Simulation summary

the aqueous cleavage of the Si-Ge bond of SiF3-Ge(SiH3)3 (a cluster model of SiGe) by HF2⁻ (3 further explicit waters, etchant at 1 mol/L, associative path) was studied in LC-ωPBE-D3(BJ)/SMD//B3LYP-D4 (remark: this method missed its lab check), where its free energy of intermediate 1 (adduct) at 25 °C with respect to the separated reactants equals -14.5 kJ/mol, its free energy of the Si–F bond-forming/H-transfer transition state TS2 at 25 °C relative to the reactants at infinite separation equals 12.1 kJ/mol, its ΔG(separated reactants → adduct Int2) at 25 °C equals -7.4 kJ/mol, its Gibbs free energy change from the isolated reactants to transition state 3 (silicon–germanium bond scission) at 25 °C equals 22.5 kJ/mol, its G_rel of intermediate 3 (bond cleaved, new substituent on the central atom, 25 °C, zero at isolated reactants) equals 0.9 kJ/mol and its TS4 Gibbs energy ΔG referenced to the separate reactants at 25 °C (transfer of hydrogen) equals -3.2 kJ/mol. the wet-etch reaction in which aqueous OH⁻ breaks the Si-Si bond of silicon modeled as a SiF3-SiH(SiH3)2 cluster (3 additional explicit water molecules, 1 M etchant, associative mechanism) was studied in ωB97M-V/SMD//B3LYP-D4 (remark: this method missed its lab check), where its free energy of intermediate 1 (adduct) at 25 °C with respect to the separated reactants equals -75.8 kJ/mol, its free energy of the Si–Si cleavage transition state TS2 at 25 °C relative to the reactants at infinite separation equals -24.8 kJ/mol, its relative Gibbs energy ΔG of INT2 (bond cleaved, incoming group bound to the central atom, 25 °C, separated reactants as zero) equals -40.1 kJ/mol, its G_rel of intermediate 3 (bond cleaved, new substituent on the central atom, 25 °C, zero at isolated reactants) equals -22.5 kJ/mol and its product-complex free energy at 25 °C, referenced to the free reactants equals -173.9 kJ/mol. Within ωB97M-V/C-PCM//B3LYP-D4, Si-C bond rupture in the SiF3-CH2F model cluster by HF2⁻(aq), representing a pristine or plasma-processed low-k film (3 additional explicit water molecules, 1 M etchant, associative mechanism) (remark: this method missed its lab check) is found to have a free energy of intermediate 1 (adduct) at 25 °C with respect to the separated reactants of -23.8 kJ/mol, a free energy of the Si–F bond-forming/H-transfer transition state TS2 at 25 °C relative to the reactants at infinite separation of -0.5 kJ/mol, a ΔG(separated reactants → adduct Int2) at 25 °C of -5.8 kJ/mol, a Gibbs energy of the third transition state relative to the separated reactants (Si-C breaks and 2 H transfers, 25 °C) of 72.9 kJ/mol and a product-complex free energy at 25 °C, referenced to the free reactants of -160.6 kJ/mol. the aqueous cleavage of the Si-O bond of SiF3-OSiH3 (a cluster model of SiO2) by F⁻ (4 further explicit waters, etchant at 1 mol/L, associative path) was studied in ωB97M-V/SMD//B3LYP-D4 (remark: this method missed its lab check), where its free energy of intermediate 1 (adduct) at 25 °C with respect to the separated reactants equals -32.9 kJ/mol, its Gibbs energy of the Si–O bond-forming transition state (TS2) at 25 °C measured from the reactants at infinite separation equals -17.1 kJ/mol, its ΔG(separated reactants → adduct Int2) at 25 °C equals -33.1 kJ/mol, its free energy of adduct intermediate IM3 with respect to the isolated reactants at 25 °C equals 0.8 kJ/mol, its free energy ΔG of the fourth reaction intermediate referenced to infinitely separated reactants (adduct, 25 °C) equals -14.8 kJ/mol and its relative Gibbs energy of transition state 5 (Si–O scission, 25 °C, separated reactants = 0) equals -10.4 kJ/mol. the aqueous cleavage of the Ga-As bond of Ga(OH)2(H2O)-AsH2 (a cluster model of GaAs) by acetic acid (3 further explicit waters, etchant at 1 mol/L, a path on which the metal first binds the new group) was studied in ωB97M-V/SMD//B3LYP-D4 (remark: this method missed its lab check; includes the metal's uptake of water; the metal may hold too few waters), where its Gibbs free energy of the first intermediate (bond intact, new non-water ligand on the metal) relative to the separated reactants at 25 °C equals -16.6 kJ/mol and its Gibbs free energy of the second transition state (H transfer) relative to the separated reactants at 25 °C equals 60.9 kJ/mol. Within ωB97M-V/C-PCM//B3LYP-D4, the aqueous cleavage of the Si-O bond of Si(OH)F2-OH by water (3 further explicit waters, in pure water, associative path) (remark: this method missed its lab check) is found to have a free energy of intermediate 1 (adduct) at 25 °C with respect to the separated reactants of 20.0 kJ/mol, a Gibbs free energy of the second transition state (H transfer) relative to the separated reactants at 25 °C of 32.9 kJ/mol, a ΔG(separated reactants → adduct Int2) at 25 °C of 38.6 kJ/mol, a ΔG(separated reactants → H-transfer TS3) at 25 °C of 32.9 kJ/mol and a free energy of adduct intermediate IM3 with respect to the isolated reactants at 25 °C of 20.6 kJ/mol. Si(OSiH3)3-H + OH⁻ (Si-H cleavage in water, Si native oxide cluster model) (3 additional explicit water molecules, 1 M etchant, associative mechanism) was studied in ωB97M-V/C-PCM//B3LYP-D4 (remark: this method missed its lab check), where its free energy of intermediate 1 (adduct) at 25 °C with respect to the separated reactants equals 3.1 kJ/mol and its relative Gibbs energy ΔG of INT2 (bond cleaved, incoming group bound to the central atom, 25 °C, separated reactants as zero) equals 14.1 kJ/mol.